Computed values

LuPtAl (Pnma), r2SCAN structure, axes b < a < c; PBEsol + Boltzmann transport with a constant mean free path (remark: not checked against measurements); three-axis average of the transverse orbital MR at a field-mean free path product of 100 T nm 1.8 %; three-axis average of the transverse orbital MR at a field-mean free path product of 1000 T nm 42 %; orbital LMR at B × MFP = 100 T nm (mean of three axes) 0.65 %; orbital LMR at B × MFP = 1000 T nm (mean of three axes) 11 %
Si(100)-(2×1), with one H on each dimer atom, etch step (*Si)2(*SiH)SiCl + HF(g) → (*Si)2SiClF + *SiH2 (HF breaking the Si-Si dimer bond), 1.18 nm² cell; HSE06-D3(BJ)//r2SCAN+rVV10 (remark: its k-points omit Γ, so the gap may be too wide); calculated electronic band gap of the thin slab prior to the step, with surface states included 2.10 eV; energy of the highest occupied state of the initial slab, referenced to vacuum -5.71 eV; lowest unoccupied orbital energy of the initial slab on the absolute vacuum scale -3.61 eV; calculated electronic band gap of the thin slab in the transition structure, with surface states included 2.13 eV; calculated band gap of the thin slab with adsorbed products, including surface states 2.15 eV
gas-phase reaction AlH2(SiMe3) → AlH + SiHMe3; PBE0-D3(BJ) (remark: not checked against measurements); ΔH‡ (298 K), one step 150.7 kJ mol⁻¹; ΔS^‡ for one step at 298 K, 1 bar -19 J/(mol K)
P_i at the Σ3(111)[1-10] STGB in bcc W, phosphorus at an areal density of one atom per 0.17 nm² of interface, tensile loading normal to the interface at 0 K, no transverse strain allowed, 30-site bicrystal with a minimum width of 4.5 Å and interfaces 14 Å apart; RPBE (remark: not checked against measurements; the boundary with P rearranged before its highest stress); relative change in theoretical tensile strength from the clean GB -44.3 %